According to PBEsol, zinc-blende copper(I) chloride has a calculated lowest direct bandgap of 0.223 eV. Measurements on CuCl (F-43m) find a band gap of 3.4 eV (0 K).
At the PBE level, Pb2ZrTiO6 (Pmm2) (+1.2% biaxial strain in the (010) plane) shows a cell length a of 4.077 Å, a b of 7.910 Å, a lattice parameter c of 4.517 Å, a volumetric mass density of 7.403 g/cc, an average nearest-neighbor distance ⟨d_NN⟩ of 2.040 Å and a d_min(Ti–first shell) of 1.743 Å.
According to PET-MAD-S 1.6 (machine-learned potential), LiPdGaH6 (P-31c) has a mean atomic volume of 8.6 A^3/atom.
At the PBEsol level, WMoO6 (Fm-3m) ((001)-plane biaxial strain: +1.2%) shows a strain energy of 4.938 meV per atom and an average in-plane normal stress (+ tensile, − compressive) of 6.590 GPa.
According to PBEsol, half-Heusler niobium iron antimonide has a mean atomic volume of 17.2 A^3/atom.
At the PBE level, Zn2Ta2O7 (C2/m) (remark: doubtful) shows a cell length a of 6.788 Å.
According to PET-OMat-S (machine-learned potential), HgCd2STe2 (P3m1) has a Hill shear modulus of 14.06 GPa, a Young's modulus (Voigt–Reuss–Hill average) of 37.54 GPa, an elastic tensor component C11 of 59.64 GPa, an elastic tensor component C12 of 27.48 GPa, an elastic tensor component C13 of 24.97 GPa and an elastic tensor component C33 of 66.12 GPa.
According to LDA, vacancy-ordered double perovskite cesium tellurium chloride (-1% uniaxial strain parallel to [110]) has a calculated lowest direct bandgap of 2.494 eV.